Simulation summary

compound & system & method & remark & result \\
\hline
Si(100)-(2×1):H with one H per dimer Si atom & one impact of a neutral 25 eV Xe atom, 0° incidence, line of flight 1.92 Å from Si located 1.2 Å under the top and 0.14 Å from Si located 2.5 Å under the top, surface temperature 0 K & r2SCAN meta-GGA & not checked against measurements; not converged with the k-mesh; one trajectory, not a mean & residual energy change of the relaxed slab with the Xe and everything it emitted, at rest, versus the pristine slab and the isolated projectile 12.43 eV \\
bare monoclinic HfO2(-111) & one impact of a neutral 50 eV Ne atom, incident along the normal, on a line that passes 0.80 Å from O 1.2 Å below the top and 1.59 Å from Hf 1.2 Å below the top, slab at 0 K & r2SCAN meta-GGA & not checked against measurements; one trajectory, not a mean & residual energy change of the relaxed slab with the Ne and everything it emitted, at rest, versus the pristine slab and the isolated projectile 3.77 eV \\
rearranged amorphous Si$_3$N$_4$ with F and NH & one impact of a neutral 25 eV He atom, at normal incidence onto a 0 K slab, aimed 0.1 Å from the highest Si, flight line 0.69 Å from F (height 0.6 Å above the top) and 0.10 Å from Si (depth 0.8 Å below the top) & r2SCAN meta-GGA & not checked against measurements; one trajectory, not a mean; a learned potential made the glass & permanent energy change of the relaxed substrate and any sputtered or scattered species at rest, referenced to the unbombarded substrate and free projectile 2.71 eV \\